{"compound": "B₂Nb₂Ta", "space_group": "P4/mbm, No. 127", "system": "(001)-plane biaxial strain: +3%", "method": "DFT (r2SCAN)", "density of states within about 0.2 eV of the Fermi level [states/eV per atom]": 0.302, "energy relative to the unstrained cell [meV/atom]": 37.33, "mean in-plane stress, positive in tension [GPa]": 15.01}
{"compound": "GeHfRh", "space_group": "P-62m, No. 189", "method": "SCAN", "density of states within about 0.2 eV of the Fermi level [states/eV per atom]": 0.574}
{"compound": "MoN₅Zr₄", "space_group": "R-3m, No. 166", "method": "DFT-PBE", "density of states within about 0.2 eV of the Fermi level [states/eV per atom]": 0.458}
{"compound": "Ag₅CuSn₂", "space_group": "Pm, No. 6", "system": "+0.5% [100] uniaxial strain", "method": "DFT (r2SCAN)", "density of states within about 0.2 eV of the Fermi level [states/eV per atom]": 0.251}
{"compound": "BrNNi₂", "space_group": "P3m1, No. 156", "system": "at 10 gigapascals", "method": "r2SCAN+rVV10", "density of states within about 0.2 eV of the Fermi level [states/eV per atom]": 0.902}
{"compound": "NbO₄Ru", "space_group": "Cmmm, No. 65", "system": "(100)-plane biaxial strain: +0.8%", "method": "LAK", "density of states within about 0.2 eV of the Fermi level [states/eV per atom]": 0.373, "spin polarisation near the Fermi level [%]": -72.11, "largest spin moment on one atom [μB]": 0.822}
{"compound": "PtW₃", "space_group": "P2/m, No. 10", "method": "SCAN", "density of states within about 0.2 eV of the Fermi level [states/eV per atom]": 0.691}
{"compound": "CoFe₄Ni₃", "space_group": "P4mm, No. 99", "system": "(100)-plane biaxial strain: +2.4%", "method": "revPBE", "density of states within about 0.2 eV of the Fermi level [states/eV per atom]": 0.974, "spin polarisation near the Fermi level [%]": -57.43, "largest spin moment on one atom [μB]": 2.614}
{"compound": "SnTe₄W", "space_group": "P-6m2, No. 187", "method": "optB88-vdW", "density of states within about 0.2 eV of the Fermi level [states/eV per atom]": 0.430}
{"compound": "Re₇Ta₃", "space_group": "P3m1, No. 156", "method": "TPSS", "remark": "doubtful: the average over energy may be far from the value at the Fermi level itself, and can even change the other way", "density of states within about 0.2 eV of the Fermi level [states/eV per atom]": 0.904}
{"compound": "rocksalt tin monophosphide", "system": "under uniaxial strain of -4.5% in the [001] direction, other dimensions fixed", "method": "vdW-DF2", "density of states within about 0.2 eV of the Fermi level [states/eV per atom]": 0.394, "uniaxial stress, positive in tension [GPa]": -5.946}
{"compound": "HfZrTiSe6", "space_group": "P3m1", "method": "DFT (r2SCAN)", "density of states within about 0.2 eV of the Fermi level [states/eV per atom]": 0.373}
{"compound": "GaInMn₂Ni₄", "space_group": "R-3m, No. 166", "method": "DFT (r2SCAN)", "density of states within about 0.2 eV of the Fermi level [states/eV per atom]": 0.678, "spin polarisation near the Fermi level [%]": -47.06, "largest spin moment on one atom [μB]": 3.756}
{"compound": "AsCsFe₂Si", "space_group": "I4mm, No. 107", "system": "(001)-plane biaxial strain: +1.5%", "method": "DFT (r2SCAN)", "density of states within about 0.2 eV of the Fermi level [states/eV per atom]": 0.494, "spin polarisation near the Fermi level [%]": -51.20, "largest spin moment on one atom [μB]": 1.703}
{"compound": "NiSi2", "space_group": "Fm-3m", "system": "+2.4% uniaxial strain along [001]", "method": "LAK", "density of states within about 0.2 eV of the Fermi level [states/eV per atom]": 0.271, "mean Fermi velocity [10⁵ m/s]": 6.637, "energy relative to the unstrained cell [meV/atom]": 2.069, "uniaxial stress, positive in tension [GPa]": 1.919}
{"compound": "CdTi", "space_group": "P4/nmm, No. 129", "method": "WC", "density of states within about 0.2 eV of the Fermi level [states/eV per atom]": 0.607}
{"compound": "Hf₂N₅Ti₂Zr", "space_group": "Imm2, No. 44", "system": "(100)-plane biaxial strain: -0.8%", "method": "DFT-PBE", "density of states within about 0.2 eV of the Fermi level [states/eV per atom]": 0.390, "energy relative to the unstrained cell [meV/atom]": 2.515, "mean in-plane stress, positive in tension [GPa]": -4.480}
{"compound": "MoAlN", "space_group": "P4/nmm", "method": "DFT (r2SCAN)", "density of states within about 0.2 eV of the Fermi level [states/eV per atom]": 0.408}
{"compound": "Nb2AsP", "space_group": "Imm2", "system": "-1% biaxial strain in the (100) plane", "method": "DFT-PBEsol", "remark": "doubtful", "density of states within about 0.2 eV of the Fermi level [states/eV per atom]": 0.166}
{"compound": "Br₂InP₂V", "space_group": "P-6m2, No. 187", "system": "(0001)-plane biaxial strain: -1%", "method": "PBE+D3(BJ)", "density of states within about 0.2 eV of the Fermi level [states/eV per atom]": 0.572, "energy relative to the unstrained cell [meV/atom]": 1.930, "mean in-plane stress, positive in tension [GPa]": -1.298}
{"compound": "GeMoSi₃Zr", "space_group": "Amm2, No. 38", "system": "using the WMoGeSi₃ cell parameters", "method": "SCAN", "density of states within about 0.2 eV of the Fermi level [states/eV per atom]": 0.354}
{"compound": "B2 RhY", "system": "at 8 gigapascals", "method": "DFT (LDA)", "remark": "doubtful", "density of states within about 0.2 eV of the Fermi level [states/eV per atom]": 0.502, "mean Fermi velocity [10⁵ m/s]": 4.948}
{"compound": "SnSi3C2Ge2", "space_group": "Pmm2", "system": "+1.5% uniaxial strain along [010]", "method": "DFT-PBE", "density of states within about 0.2 eV of the Fermi level [states/eV per atom]": 0.327}
{"compound": "PdAu", "space_group": "Pm-3m", "method": "DFT (r2SCAN)", "density of states within about 0.2 eV of the Fermi level [states/eV per atom]": 0.591, "mean Fermi velocity [10⁵ m/s]": 5.076, "shear modulus (Hill average) [GPa]": 32.90, "Young's modulus (Hill average) [GPa]": 92.51, "elastic constant C11 [GPa]": 171.3, "elastic constant C12 [GPa]": 160.2}
{"compound": "HfTi8", "space_group": "Amm2", "system": "+2% biaxial strain in the (001) plane, other dimensions held", "method": "DFT-PBEsol", "density of states within about 0.2 eV of the Fermi level [states/eV per atom]": 0.993, "energy relative to the unstrained cell [meV/atom]": 10.04, "mean in-plane stress, positive in tension [GPa]": 5.270}
{"compound": "Ge3Sn2C3", "space_group": "P3m1", "method": "DFT-PBE", "density of states within about 0.2 eV of the Fermi level [states/eV per atom]": 0.183}
{"compound": "O₅RuW", "space_group": "Amm2, No. 38", "method": "DFT-PBE", "density of states within about 0.2 eV of the Fermi level [states/eV per atom]": 0.255}
{"compound": "F₂Fe₂OS₂Sr₂", "space_group": "I4/mmm, No. 139", "system": "spin polarisation off", "method": "DFT-PBE", "density of states within about 0.2 eV of the Fermi level [states/eV per atom]": 1.116, "energy relative to the ferromagnetic start [meV per Fe atom]": 727.6}
{"compound": "AgLiO", "space_group": "P63/mmc", "system": "on the lattice of NaLiO", "method": "optB88-vdW", "remark": "doubtful", "density of states within about 0.2 eV of the Fermi level [states/eV per atom]": 0.121}
{"compound": "Rh₃V", "space_group": "Pm-3m, No. 221", "method": "DFT-PBEsol", "density of states within about 0.2 eV of the Fermi level [states/eV per atom]": 0.586, "mean Fermi velocity [10⁵ m/s]": 4.862}
{"compound": "C15 Mo₂Zr", "space_group": "Fd-3m, No. 227", "system": "(001)-plane biaxial strain: -0.8%", "method": "DFT (r2SCAN)", "density of states within about 0.2 eV of the Fermi level [states/eV per atom]": 0.512, "energy relative to the unstrained cell [meV/atom]": 1.824, "mean in-plane stress, positive in tension [GPa]": -2.007}
{"compound": "HfSi₂Ta", "space_group": "P4/mmm, No. 123", "method": "DFT (LDA)", "density of states within about 0.2 eV of the Fermi level [states/eV per atom]": 0.533, "mean Fermi velocity [10⁵ m/s]": 4.723}